Computed values

We ran PBEsol on r2SCAN geometries on Mn dissolved in TaN in P-6m2, no. 187 (chemical potentials bounded by the elemental phases or spontaneous vacancy formation, competing compounds not considered) (remark: not checked against measurements) and found that its equilibrium activation energy of diffusion as an interstitial, from its most stable site (Ta-rich) is 8.96 eV and its equilibrium activation energy of diffusion as an interstitial, from its most stable site (N-rich) is 11.63 eV.
We ran RPBE on r2SCAN geometries on Sb dissolved in TiSi in Pnma, no. 62 (chemical potentials bounded by the elemental phases or spontaneous vacancy formation, competing compounds not considered) (remark: not checked against measurements) and found that its equilibrium activation energy of diffusion as an interstitial, from its most stable site (Ti-rich) is 7.14 eV and its equilibrium activation energy of diffusion as an interstitial, from its most stable site (Si-rich) is 5.66 eV.
When V dissolved in CoSi2 in Fm-3m, no. 225 (chemical potentials bounded by the elemental phases or spontaneous vacancy formation, competing compounds not considered) is calculated with RPBE on r2SCAN geometries (remark: not checked against measurements), the equilibrium activation energy of diffusion as an interstitial, from its most stable site (Co-rich) is 3.07 eV and the equilibrium activation energy of diffusion as an interstitial, from its most stable site (Si-rich) is 3.07 eV.
We ran optB86b-vdW on r2SCAN geometries on dissolved V in TiC in Fm-3m (rich limits set by the pure elements or spontaneous vacancies, ignoring other compounds) (remark: not checked against measurements) and found that its equilibrium activation energy of diffusion as an interstitial, from its most stable site (Ti-rich) is 7.96 eV and its equilibrium activation energy of diffusion as an interstitial, from its most stable site (C-rich) is 8.82 eV.
We ran optB86b-vdW on r2SCAN geometries on Os dissolved in VN in P-6m2, no. 187 (chemical potentials bounded by the elemental phases or spontaneous vacancy formation, competing compounds not considered) (remark: not checked against measurements) and found that its equilibrium activation energy of diffusion as an interstitial, from its most stable site (V-rich) is 10.50 eV and its equilibrium activation energy of diffusion as an interstitial, from its most stable site (N-rich) is 13.24 eV.
We ran PBEsol on r2SCAN geometries on dissolved V in WC in P-6m2 (rich limits set by the pure elements or spontaneous vacancies, ignoring other compounds) (remark: not checked against measurements) and found that its equilibrium activation energy of diffusion as an interstitial, from its most stable site (W-rich) is 10.26 eV and its equilibrium activation energy of diffusion as an interstitial, from its most stable site (C-rich) is 10.75 eV.
When Be dissolved in ZrSi2 in Cmcm, no. 63 (chemical potentials bounded by the elemental phases or spontaneous vacancy formation, competing compounds not considered) is calculated with optB86b-vdW on r2SCAN geometries (remark: not checked against measurements), the equilibrium activation energy of diffusion as an interstitial, from its most stable site (Zr-rich) is 4.08 eV and the equilibrium activation energy of diffusion as an interstitial, from its most stable site (Si-rich) is 3.08 eV.
We ran PBEsol on r2SCAN geometries on Be dissolved in MoSi2 in I4/mmm, no. 139 (chemical potentials bounded by the elemental phases or spontaneous vacancy formation, competing compounds not considered) (remark: not checked against measurements; may not be converged with the cell's size; this route is in doubt) and found that its equilibrium activation energy of diffusion as an interstitial, from its most stable site (Mo-rich) is 5.24 eV and its equilibrium activation energy of diffusion as an interstitial, from its most stable site (Si-rich) is 4.34 eV.
We ran r²SCAN on Pd dissolved in Mo2C in Pbcn, no. 60 (chemical potentials bounded by the elemental phases or spontaneous vacancy formation, competing compounds not considered) (remark: not checked against measurements) and found that its equilibrium activation energy of diffusion as an interstitial, from its most stable site (Mo-rich) is 4.66 eV and its equilibrium activation energy of diffusion as an interstitial, from its most stable site (C-rich) is 4.92 eV.
When V dissolved in TaC in Fm-3m, no. 225 (chemical potentials bounded by the elemental phases or spontaneous vacancy formation, competing compounds not considered) is calculated with r²SCAN (remark: not checked against measurements), the equilibrium activation energy of diffusion as an interstitial, from its most stable site (Ta-rich) is 9.17 eV and the equilibrium activation energy of diffusion as an interstitial, from its most stable site (C-rich) is 9.80 eV.
We ran r²SCAN on Cr dissolved in NiSi in Pnma, no. 62 (chemical potentials bounded by the elemental phases or spontaneous vacancy formation, competing compounds not considered) (remark: not checked against measurements) and found that its equilibrium activation energy of diffusion as an interstitial, from its most stable site (Ni-rich) is 3.79 eV and its equilibrium activation energy of diffusion as an interstitial, from its most stable site (Si-rich) is 4.16 eV.
When dissolved Fe in Ti5Si3 in P63/mcm (rich limits set by the pure elements or spontaneous vacancies, ignoring other compounds) is calculated with r²SCAN (remark: not checked against measurements), the equilibrium activation energy of diffusion as an interstitial, from its most stable site (Ti-rich) is 1.35 eV and the equilibrium activation energy of diffusion as an interstitial, from its most stable site (Si-rich) is 2.14 eV.